1. CdRh2O4 (Fd-3m): DFT (r2SCAN) heat of formation -1.06 eV per atom
2. MgAl2GeO6 (P-1): DFT (r2SCAN) ρ 4.54 g/cm3, formation energy with respect to competing phases 45 meV atom⁻¹, energy of cohesion 5.77 eV per atom
3. LiPH3Cl (P2_1/m): r2SCAN+rVV10 heat of formation -0.70 eV per atom
4. Ti2TcMn (Fm-3m): DFT (PBEsol) heat of formation -0.34 eV per atom
5. Rb7V2Cl4F7 (I4/mmm): r2SCAN+U ρ 3.46 g/cm3, formation energy with respect to competing phases 42 meV atom⁻¹
6. CsCrF3 (I4/mcm): DFT (PBE) heat of formation -2.48 eV per atom
7. C3H3S2Br (Fmm2): r2SCAN+D4 heat of formation 0.02 eV per atom
8. Yb2TiS4 (Cmmm): DFT (r2SCAN) ρ 5.48 g/cm3, formation energy with respect to competing phases -31 meV atom⁻¹, energy of cohesion 5.02 eV per atom, DOS(EF) 0.93 per eV per atom
9. KPaF6 (Fm-3m): DFT (r2SCAN) heat of formation -3.83 eV per atom
10. V5C4 (I4/m): DFT (r2SCAN) ρ 5.70 g/cm3, energy of cohesion 6.60 eV per atom, DOS(EF) 0.54 per eV per atom
11. TiMnCoGe (P42/mmc): DFT (r2SCAN) maximum on-site magnetic moment 2.85 μ_B, magnetization 0.71 T, absolute DOS spin polarization at EF 13 %, energy of the lowest non-ferromagnetic order relative to the ferromagnetic state 13 meV per magnetic atom
12. Zn2BeMoN4 (I-4): HSE06, on the structure from r2SCAN+rVV10, of the electrons alone, at long wavelengths index of refraction calculated with HSE06 2.565, HSE06 birefringence 0.013